Task: estimate the LAK ΔSCF on r2SCAN geometries result for an O atom (neighbours Ga at 1.85 Å (which has 4 O), In at 2.12 Å (5 O), In at 2.15 Å (5 O); 3.63 Å from the defect) at an O vacancy holding two H (charge 0; as two H on metals; the missing O was bonded to 3 In and 1 Ga; nearest metals Ga at 1.7 Å, In at 2.1 Å, In at 2.3 Å, In at 2.6 Å and Zn at 3.4 Å) in amorphous form of InGaZnO4 (remark: not checked against measurements; a learned potential made the glass).
Answer: O 1s BE shift vs. mean O BE of the defect-free film -0.10 eV

Task: estimate the PBEsol ΔSCF on r2SCAN+rVV10 geometries result for an O atom (in CH2O; bonded to C, and to Si of the surface) of reacted HCHO (turned into CH3O2 (with OH from the slab, on Si)) on α-cristobalite SiO2 (101) with silanol number αOH = 4.9 nm⁻² (single silanols) (adsorbed at an areal density of 0.61/nm²) (remark: not checked against measurements; other products may be lower).
Answer: chemical shift ΔEb of the oxygen 1s binding energy relative to oxygen bonded to carbon in HCHO vapour -1.48 eV

Task: estimate the HSE06 ΔSCF on r2SCAN+rVV10 geometries result for an O atom (in C7H12HfNO; bonded to H and Hf, and to Zr of the surface; accepting an H bond from O) of the adsorbed product of the step O-Hf(C5H5)(NMe2)2* + H2O → O-Hf(C5H5)(NMe2)(OH)* + HNMe2 (earlier: HfCp(NMe2)3 binds at O-H and loses NMe2 as HNMe2) on OH-terminated m-ZrO2(-111) (4.5 bridging OH nm⁻²) (adsorbed at an areal density of 0.75/nm²) (remark: not checked against measurements; the product may have lower forms).
Answer: O 1s chemical shift referenced to the oxygen atom bonded to 2 H in the free H2O molecule -3.18 eV